monoclinic P21/c ZrO₂, εxx = εyy = -2% referred to the polar phase's (001) plane, this phase's own lowest-energy orientation
functional: DFT (LDA)
remark: not checked against measurements
mean static permittivity (at fixed strain): 18.6
static permittivity normal to the film (at fixed strain, with its long axis along the film's normal and its twofold axis in the film's plane): 15.6
mean optical permittivity: 5.34
lowest principal static permittivity (at fixed strain): 15.5
middle principal static permittivity (at fixed strain): 19.4
highest principal static permittivity (at fixed strain): 20.8

rutile-phase TiO₂ with 2 substitutional Ce on the Ti sublattice per 8-formula-unit supercell, one quasi-random cell, stress-free, space group P1, the ideal rutile cell's axes a ≤ b, single domain at 0 K and fixed strain
functional: DFT (LDA)
remark: the same calculation in r2SCAN+rVV10 missed its lab check; the rutile cell is partly reconstructed; the cell is polar, so this may be a frozen ferroelectric's response; undoped rutile TiO2 comes out much too soft
mean static permittivity: 61.1
static permittivity along a: 67.2
static permittivity along b: 57.6
static permittivity along c: 58.6

polar orthorhombic (Pca21) HfO₂ with Sc on 6.25% of the cation sites and compensating vacancies on 1.56% of the O sites, (111) growth plane, +3% biaxial strain, disorder represented by a single quasi-random Hf₃₀Sc₂O₆₃ supercell
functional: r²SCAN+rVV10
remark: not checked against measurements
mean static permittivity (at fixed strain): 26.7
static permittivity normal to the film (at fixed strain): 24.3
mean optical permittivity: 4.67
static permittivity along the long axis a (at fixed strain): 20.3
static permittivity along b (at fixed strain): 27.8
static permittivity along the polar axis c (at fixed strain): 31.9

charge-compensated Al/Ge co-doped polar orthorhombic Hf₀.₅Zr₀.₅O₂ (Pca2_1) with Al on 12.5% and Ge on 6.25% of cation sites and vacancies on 3.12% of O sites, unstressed, disorder represented by a single Hf₁₃Zr₁₃Al₄Ge₂O₆₂ quasirandom cell
functional: r²SCAN+rVV10
remark: the polar phase is strongly distorted
mean static permittivity (at fixed strain): 22.9
static permittivity along the long axis a (at fixed strain): 19.3
static permittivity along b (at fixed strain): 23.3
static permittivity along the polar axis c (at fixed strain): 26.1

t-phase (P42/nmc) ZrO₂ with Gd and Ti dopants on 6.25% and 3.12% of the cation sites and compensating vacancies on 1.56% of the O sublattice, unstressed, disorder represented by a single Zr₂₉Gd₂TiO₆₃ quasirandom cell
functional: DFT-PBEsol
remark: the same calculation in r2SCAN+rVV10 missed its lab check
mean static permittivity (at fixed strain): 40.6
lowest principal static permittivity (at fixed strain): 23.5
middle principal static permittivity (at fixed strain): 45.1
highest principal static permittivity (at fixed strain): 53.2

Sr₂TiO₄:Sn (Ruddlesden-Popper structure, 2 Sn in place of Ti per 4 f.u.), lowest arrangement found, stress-free, space group P21/c, the ideal Ruddlesden-Popper cell's axes a ≤ b, single domain at 0 K and fixed strain
functional: DFT-PBEsol
remark: the same calculation in r2SCAN+rVV10 missed its lab check
mean static permittivity: 24.4
static permittivity along a: 28.2
static permittivity along b: 28.2
static permittivity along c: 16.9

rutile (101) TiO₂/GeO₂ SL, layers alternately 2 and 1 cation planes thick, stress-free, space group P21/c, axes in the ideal rutile setting, mechanically clamped single-domain response at 0 K
functional: r²SCAN+rVV10 with PBEsol's Born charges and ε∞
remark: this method missed its lab check; undoped rutile TiO2 comes out much too soft
mean static permittivity: 40.2
static permittivity normal to the layers: 35.2
static permittivity along a: 36.0
static permittivity along b: 47.8
static permittivity along c: 36.7

monoclinic P21/c Hf₀.₅Zr₀.₅O₂, epitaxial constraint: polar phase (001), biaxial strain -2%, orientation of lowest energy for this phase, 1 SQS, Hf₁₆Zr₁₆O₆₄
functional: DFT (r2SCAN)
remark: not checked against measurements
mean static permittivity (at fixed strain): 18.0
static permittivity normal to the film (at fixed strain, with its long axis along the film's normal and its twofold axis in the film's plane): 15.4
mean optical permittivity: 4.73
lowest principal static permittivity (at fixed strain): 15.0
middle principal static permittivity (at fixed strain): 19.0
highest principal static permittivity (at fixed strain): 19.9

Pca2₁ Hf₀.₅Zr₀.₅O₂ with Al on 12.5% and W on 6.25% of the cation sites, unstressed, disorder represented by a single Hf₁₃Zr₁₃Al₄W₂O₆₄ quasirandom cell
functional: DFT-PBEsol
mean static permittivity (at fixed strain): 27.8
static permittivity along the long axis a (at fixed strain): 21.1
static permittivity along b (at fixed strain): 31.3
static permittivity along the polar axis c (at fixed strain): 31.1

Y-doped m-ZrO₂ (P21/c, 6.25% cation substitution, 1.56% of O sites vacant for charge compensation, dopants filling successive cation planes normal to the polar-phase c axis), Zr₃₀Y₂O₆₃ supercell, cell shape and volume relaxed to zero stress
functional: hybrid DFT (HSE06)
mean static permittivity (at fixed strain): 19.0
mean optical permittivity: 4.43
lowest principal static permittivity (at fixed strain): 16.4
middle principal static permittivity (at fixed strain): 19.4
highest principal static permittivity (at fixed strain): 21.1

tetragonal P42/nmc Hf₀.₅Zr₀.₅O₂ with Sc and P substituting 3.12% and 3.12% of the cations, respectively, unstressed, disorder represented by a single Hf₁₅Zr₁₅ScPO₆₄ quasirandom cell
functional: hybrid DFT (HSE06)
remark: the same calculation in r2SCAN+rVV10 missed its lab check; functionals disagree widely
mean static permittivity (at fixed strain): 65.2
lowest principal static permittivity (at fixed strain): 23.0
middle principal static permittivity (at fixed strain): 65.0
highest principal static permittivity (at fixed strain): 107.8

t-HfO₂:Nd (P42/nmc) with 6.25% Nd on the cation sublattice and 1.56% charge-compensating V_O on the O sublattice, epitaxial constraint: polar phase (111), biaxial strain 0%, orientation of lowest energy for this phase, 1 SQS, Hf₃₀Nd₂O₆₃
functional: DFT (r2SCAN)
remark: the same calculation in r2SCAN+rVV10 missed its lab check; the tetragonal cell is distorted, and is tetragonal only on average
mean static permittivity (at fixed strain): 38.2
static permittivity normal to the film (at fixed strain, with its fourfold axis at about 55° to the film's normal): 39.2
lowest principal static permittivity (at fixed strain): 23.6
middle principal static permittivity (at fixed strain): 33.4
highest principal static permittivity (at fixed strain): 57.5

4-formula-unit SrTiO₃ perovskite supercell with 1 Hf substituted for Ti, (001) film, +1% biaxial strain, space group P1, pseudocubic axes with a ≤ b, single domain, T = 0 K, constant strain
functional: DFT-PBEsol
remark: the same calculation in r2SCAN+rVV10 missed its lab check; for one orientation of the dopants; the cell is polar, so this may be a frozen ferroelectric's response; omits the quantum motion that keeps real SrTiO3 non-polar
mean static permittivity: 61.1
static permittivity normal to the film: 53.9
static permittivity along a: 63.0
static permittivity along b: 66.3
static permittivity along c: 53.9

calcium-doped ZrO₂, monoclinic P21/c polymorph, 3.12% cation-site substitution, 1.56% of O sites vacant as compensation, epitaxial constraint: polar phase (111), biaxial strain +3%, orientation of lowest energy for this phase, 1 SQS, Zr₃₁CaO₆₃
functional: r²SCAN+rVV10
remark: not checked against measurements
mean static permittivity (at fixed strain): 21.1
static permittivity normal to the film (at fixed strain, with its long axis at about 55° to the film's normal, its twofold axis at about 55° to the film's normal and the normal within its obtuse angle): 21.6
mean optical permittivity: 4.94
lowest principal static permittivity (at fixed strain): 17.6
middle principal static permittivity (at fixed strain): 22.2
highest principal static permittivity (at fixed strain): 23.6

tetragonal P42/nmc ZrO₂ with In and Nb substituting 6.25% and 6.25% of the cations, respectively, unstressed, disorder represented by a single Zr₂₈In₂Nb₂O₆₄ quasirandom cell
functional: DFT-PBEsol
remark: the same calculation in r2SCAN+rVV10 missed its lab check
mean static permittivity (at fixed strain): 67.8
lowest principal static permittivity (at fixed strain): 19.2
middle principal static permittivity (at fixed strain): 91.8
highest principal static permittivity (at fixed strain): 92.2

Si-doped t-HfO₂ (P42/nmc, 6.25% Si on cation sites), epitaxial constraint: polar phase (001), biaxial strain +2%, orientation of lowest energy for this phase, 1 SQS, Hf₃₀Si₂O₆₄
functional: DFT (LDA)
remark: the same calculation in r2SCAN+rVV10 missed its lab check; the tetragonal cell is distorted, and is tetragonal only on average
mean static permittivity (at fixed strain): 21.1
static permittivity normal to the film (at fixed strain, with its fourfold axis in the film's plane): 23.4
lowest principal static permittivity (at fixed strain): 17.8
middle principal static permittivity (at fixed strain): 21.5
highest principal static permittivity (at fixed strain): 24.0

tetragonal (P42/nmc) Hf0.5Zr0.5O2 with La on 12.5% of the cation sites, Si on 6.25% of the cation sites and compensating vacancies on 3.12% of the O sites, stress-free, one quasi-random Hf13Zr13La4Si2O62 cell
functional: DFT-PBEsol
remark: the same calculation in r2SCAN+rVV10 missed its lab check; the tetragonal cell is distorted, and is tetragonal only on average
mean static permittivity (at fixed strain): 27.0
lowest principal static permittivity (at fixed strain): 25.0
middle principal static permittivity (at fixed strain): 26.7
highest principal static permittivity (at fixed strain): 29.2

polar orthorhombic (Pca21) ZrO2 with Sc on 6.25% of the cation sites and compensating vacancies on 1.56% of the O sites, (001) film at -3% biaxial strain, one quasi-random Zr30Sc2O63 cell
functional: DFT-PBEsol
remark: not checked against measurements
mean static permittivity (at fixed strain): 24.3
static permittivity normal to the film (at fixed strain): 28.0
mean optical permittivity: 5.48
static permittivity along the long axis a (at fixed strain): 20.4
static permittivity along b (at fixed strain): 24.5
static permittivity along the polar axis c (at fixed strain): 28.0

polar orthorhombic (Pca21) ZrO2 with Gd on 6.25% of the cation sites, Ce on 3.12% of the cation sites and compensating vacancies on 1.56% of the O sites, stress-free, one quasi-random Zr29Gd2CeO63 cell
functional: hybrid DFT (HSE06)
mean static permittivity (at fixed strain): 26.1
static permittivity along the long axis a (at fixed strain): 21.7
static permittivity along b (at fixed strain): 27.3
static permittivity along the polar axis c (at fixed strain): 29.3

anatase TiO2 with 2 Al for Ti and 2 F for O in 8 formula units, lowest arrangement found, stress-free, space group P2221, the ideal anatase cell's axes a ≤ b, single domain at 0 K and fixed strain
functional: DFT-PBEsol
remark: the same calculation in r2SCAN+rVV10 missed its lab check
mean static permittivity: 31.9
static permittivity along a: 40.3
static permittivity along b: 40.3
static permittivity along c: 15.0

tetragonal (P42/nmc) Hf0.5Zr0.5O2 with Sc on 6.25% of the cation sites, compensating vacancies on 1.56% of the O sites and uncompensated vacancies on 3.12% of the O sites, stress-free, one quasi-random Hf15Zr15Sc2O61 cell
functional: r²SCAN+rVV10
remark: this method missed its lab check; the tetragonal cell is distorted, and is tetragonal only on average
mean static permittivity (at fixed strain): 41.2
lowest principal static permittivity (at fixed strain): 19.7
middle principal static permittivity (at fixed strain): 48.9
highest principal static permittivity (at fixed strain): 54.8

rutile modification of TiO₂, (001) film strained 25% of the way to the lattice of SnO2, space group I212121, the ideal rutile cell's axes a ≤ b, single domain at 0 K and fixed strain
functional: DFT-PBEsol
remark: the same calculation in r2SCAN+rVV10 missed its lab check; its symmetry isn't settled; undoped rutile TiO2 comes out much too soft
mean static permittivity: 303
static permittivity normal to the film: 530
static permittivity along a: 189
static permittivity along b: 189
static permittivity along c: 530

aluminum-doped Hf₀.₅Zr₀.₅O₂, monoclinic P21/c polymorph, 12.5% cation-site substitution, 3.12% of O sites vacant as compensation, epitaxial constraint: polar phase (001), biaxial strain +2%, orientation of lowest energy for this phase, 1 SQS, Hf₁₄Zr₁₄Al₄O₆₂
functional: DFT-PBEsol
remark: not checked against measurements
mean static permittivity (at fixed strain): 19.0
static permittivity normal to the film (at fixed strain, with its long axis in the film's plane and its twofold axis in the film's plane): 20.7
mean optical permittivity: 4.89
lowest principal static permittivity (at fixed strain): 16.5
middle principal static permittivity (at fixed strain): 19.1
highest principal static permittivity (at fixed strain): 21.5

anatase-type TiO₂, (101)-oriented single-domain I41/amd film, biaxial misfit strain um = 0%, crystal axes of parent anatase, 0 K, fixed-strain boundary conditions
functional: DFT (LDA)
remark: the same calculation in r2SCAN+rVV10 missed its lab check
mean static permittivity: 44.7
static permittivity normal to the film: 49.8
static permittivity along a: 53.3
static permittivity along b: 53.2
static permittivity along c: 27.5

polar orthorhombic (Pca21) HfO₂ with Cr on 12.5% of the cation sites and compensating vacancies on 3.12% of the O sites, unstressed, disorder represented by a single Hf₂₈Cr₄O₆₂ quasirandom cell
functional: hybrid DFT (HSE06)
mean static permittivity (at fixed strain): 20.7
static permittivity along the long axis a (at fixed strain): 19.1
static permittivity along b (at fixed strain): 20.9
static permittivity along the polar axis c (at fixed strain): 22.1

polar orthorhombic (Pca21) ZrO₂ with Gd on 6.25% of the cation sites and compensating vacancies on 1.56% of the O sites, (111) growth plane, +2% biaxial strain, disorder represented by a single quasi-random Zr₃₀Gd₂O₆₃ supercell
functional: r²SCAN+rVV10
remark: not checked against measurements
mean static permittivity (at fixed strain): 31.5
static permittivity normal to the film (at fixed strain): 30.6
mean optical permittivity: 4.97
static permittivity along the long axis a (at fixed strain): 22.6
static permittivity along b (at fixed strain): 30.8
static permittivity along the polar axis c (at fixed strain): 41.2

polar orthorhombic (Pca21) HfO2 with uncompensated vacancies on 1.56% of the O sites, (111) film at +2% biaxial strain, Hf32O63 cell
functional: DFT (LDA)
remark: not checked against measurements
mean static permittivity (at fixed strain): 23.2
static permittivity normal to the film (at fixed strain): 21.8
mean optical permittivity: 5.36
static permittivity along the long axis a (at fixed strain): 20.4
static permittivity along b (at fixed strain): 25.7
static permittivity along the polar axis c (at fixed strain): 23.4

t-ZrO₂:Gd (P42/nmc) with 12.5% Gd on the cation sublattice and 3.12% charge-compensating V_O on the O sublattice, epitaxial constraint: polar phase (111), biaxial strain -2%, orientation of lowest energy for this phase, 1 SQS, Zr₂₈Gd₄O₆₂
functional: DFT (LDA)
remark: the same calculation in r2SCAN+rVV10 missed its lab check
mean static permittivity (at fixed strain): 32.8
static permittivity normal to the film (at fixed strain, with its fourfold axis at about 55° to the film's normal): 35.1
lowest principal static permittivity (at fixed strain): 25.7
middle principal static permittivity (at fixed strain): 35.3
highest principal static permittivity (at fixed strain): 37.6

t-Hf₀.₅Zr₀.₅O₂:Gd (P42/nmc) with 12.5% Gd on the cation sublattice and 3.12% charge-compensating V_O on the O sublattice, epitaxial constraint: polar phase (111), biaxial strain 0%, orientation of lowest energy for this phase, 1 SQS, Hf₁₄Zr₁₄Gd₄O₆₂
functional: r²SCAN+rVV10
remark: this method missed its lab check; the tetragonal cell is distorted, and is tetragonal only on average; nearer to cubic than to tetragonal
mean static permittivity (at fixed strain): 30.8
static permittivity normal to the film (at fixed strain, with its fourfold axis at about 55° to the film's normal): 27.0
lowest principal static permittivity (at fixed strain): 26.1
middle principal static permittivity (at fixed strain): 30.6
highest principal static permittivity (at fixed strain): 35.6

Sn-doped t-HfO₂ (P42/nmc, 12.5% Sn on cation sites), unstressed, disorder represented by a single Hf₂₈Sn₄O₆₄ quasirandom cell
functional: DFT (LDA)
remark: the same calculation in r2SCAN+rVV10 missed its lab check; the tetragonal cell is distorted, and is tetragonal only on average
mean static permittivity (at fixed strain): 41.1
lowest principal static permittivity (at fixed strain): 18.4
middle principal static permittivity (at fixed strain): 45.6
highest principal static permittivity (at fixed strain): 59.4

Be-alloyed rock-salt MgO containing 1 Be in place of Mg per 16 formula units, (001) thin film, 0% in-plane biaxial strain, R3m, pseudocubic setting with a ≤ b, single domain, clamped cell, 0 K
functional: r²SCAN+rVV10 with PBEsol's Born charges and ε∞
remark: this method missed its lab check; r2SCAN+rVV10 misses the rise in permittivity seen in real (Be,Mg)O films
mean static permittivity: 9.80
static permittivity normal to the film: 9.80
static permittivity along a: 9.80
static permittivity along b: 9.80
static permittivity along c: 9.80

m-phase Hf₀.₅Zr₀.₅O₂ (P21/c) containing gallium at 9.38% and vanadium at 9.38% of all cations, unstressed, disorder represented by a single Hf₁₃Zr₁₃Ga₃V₃O₆₄ quasirandom cell
functional: r²SCAN+rVV10
mean static permittivity (at fixed strain): 21.4
lowest principal static permittivity (at fixed strain): 16.5
middle principal static permittivity (at fixed strain): 22.6
highest principal static permittivity (at fixed strain): 25.2